## Al-on-Hf substitutional defect at a head-to-tail 90° domain wall parallel to (011) in polar o-phase (Pca21) Hf0.5Zr0.5O2, a twin that exchanges b and c, by the operation (a,c,b), cations ordered in planes that alternate along a, charge -1, defect at (0, 0, 0) of the non-polar parent's cell, one defect per 75 Å² of wall
LDA on r2SCAN+rVV10 geometries results
remark: not checked against measurements; the periodic cell distorts the wall's potential step; uncorrected for its images' field, which can attract the wall
defect energy offset between the two domains, magnitude: 0.000 eV

## Gd_Hf–V_O complex at the 180° (010) domain wall in orthorhombic Pca2_1 Hf0.5Zr0.5O2, with the tetragonal pattern kept and the polar layers in register, cations ordered in planes that alternate along c, charge +1, defect at (0, 0, 0) and (0.25, -0.25, 0.25) of the non-polar parent's cell, 3-fold O site, one defect per 53 Å² of wall
HSE06 on r2SCAN+rVV10 geometries results
remark: not checked against measurements; uncorrected for its images' field, which can attract the wall
defect energy offset between the two domains, magnitude: 0.084 eV

## substitutional magnesium at the Hf site in the 180° polarization domain wall lying on (010) in Pca2_1 Hf0.5Zr0.5O2, with the tetragonal pattern kept and the polar layers in register, cations ordered in planes that alternate along c, charge -2, defect at (0, 0, 0) of the non-polar parent's cell, one defect per 53 Å² of wall
r2SCAN on r2SCAN+rVV10 geometries results
remark: not checked against measurements; uncorrected for its images' field, which can attract the wall
defect energy offset between the two domains, magnitude: 0.002 eV

## La in place of Hf paired with a vacancy of O at the 180° domain wall on (100) in polar orthorhombic (Pca21) HfO2, with the tetragonal pattern kept and the polar layers in register, charge +1, defect at (0.5, 0, 0.5) and (0.25, -0.25, 0.25) of the non-polar parent's cell, 3-fold O site, one defect per 51 Å² of wall
r2SCAN+rVV10 results
remark: not checked against measurements; the defect changes its form as the wall passes; uncorrected for its images' field, which can attract the wall
defect energy offset between the two domains, magnitude: 0.960 eV

## substitutional niobium at the Hf site in the 180° polarization domain wall lying on (100) in Pca2_1 HfO2, with the tetragonal pattern kept and the polar layers in register, charge +1, defect at (0, 0, 0) of the non-polar parent's cell, one defect per 51 Å² of wall
HSE06 on r2SCAN+rVV10 geometries results
remark: not checked against measurements; uncorrected for its images' field, which can attract the wall
defect energy offset between the two domains, magnitude: 0.006 eV

## O-site vacancy at the (010)-plane 180° domain wall in Pca2₁ orthorhombic HfO2, with the tetragonal pattern kept and the polar layers in register, charge +2, defect at (0.25, 0.75, 0.25) of the non-polar parent's cell, 3-fold O site, one defect per 106 Å² of wall
r2SCAN on r2SCAN+rVV10 geometries results
remark: not checked against measurements; uncorrected for its images' field, which can attract the wall
defect energy offset between the two domains, magnitude: 0.013 eV

## substitutional nitrogen at the O site in the 180° polarization domain wall lying on (100) in Pca2_1 Hf0.5Zr0.5O2, with the tetragonal pattern kept and the polar layers in register, cations ordered in planes that alternate along c, charge -1, defect at (0.25, 0.25, 0.25) of the non-polar parent's cell, 4-fold O site, one defect per 51 Å² of wall
HSE06 on r2SCAN+rVV10 geometries results
remark: not checked against measurements; uncorrected for its images' field, which can attract the wall
defect energy offset between the two domains, magnitude: 0.015 eV

## substitutional silicon at the Hf site in the 180° polarization domain wall lying on (010) in Pca2_1 Hf0.5Zr0.5O2, with the tetragonal pattern kept and the polar layers in register, cations ordered in planes that alternate along c, at -2% biaxial strain across the polar axis, charge 0, defect at (0, 0, 0) of the non-polar parent's cell, one defect per 53 Å² of wall
r2SCAN on r2SCAN+rVV10 geometries results
remark: not checked against measurements
defect energy offset between the two domains, magnitude: 0.001 eV

## O-site vacancy at the (100)-plane 180° domain wall in Pca2₁ orthorhombic ZrO2, with the tetragonal pattern kept and the polar layers in register, charge +2, defect at (0.25, 0.75, 0.25) of the non-polar parent's cell, 3-fold O site, one defect per 51 Å² of wall
r2SCAN on r2SCAN+rVV10 geometries results
remark: not checked against measurements; the defect changes its form as the wall passes; uncorrected for its images' field, which can attract the wall
defect energy offset between the two domains, magnitude: 0.010 eV

## Sr in place of Hf paired with a vacancy of O at the 180° domain wall on (010) in polar orthorhombic (Pca21) HfO2, with the tetragonal pattern kept and the polar layers in register, charge 0, defect at (0, 0, 0) and (0.25, -0.25, -0.25) of the non-polar parent's cell, 3-fold O site, one defect per 53 Å² of wall
HSE06 on r2SCAN+rVV10 geometries results
remark: not checked against measurements; the defect's form is only metastable; the defect changes its form as the wall passes
defect energy offset between the two domains, magnitude: 0.307 eV

## substitutional tungsten at the Hf site in the 180° polarization domain wall lying on (010) in Pca2_1 Hf0.5Zr0.5O2, with the tetragonal pattern kept and the polar layers in register, cations ordered in planes that alternate along c, charge +2, defect at (0, 0, 0) of the non-polar parent's cell, one defect per 53 Å² of wall
r2SCAN on r2SCAN+rVV10 geometries results
remark: not checked against measurements; uncorrected for its images' field, which can attract the wall
defect energy offset between the two domains, magnitude: 0.000 eV

## Y_Hf–V_O complex at the 180° (100) domain wall in orthorhombic Pca2_1 Hf0.5Zr0.5O2, with the tetragonal pattern kept and the polar layers in register, cations ordered in planes that alternate along c, charge +1, defect at (0, 0, 0) and (0.25, -0.25, 0.25) of the non-polar parent's cell, 3-fold O site, one defect per 51 Å² of wall
LDA on r2SCAN+rVV10 geometries results
remark: not checked against measurements; the defect changes its form as the wall passes; uncorrected for its images' field, which can attract the wall
defect energy offset between the two domains, magnitude: 0.171 eV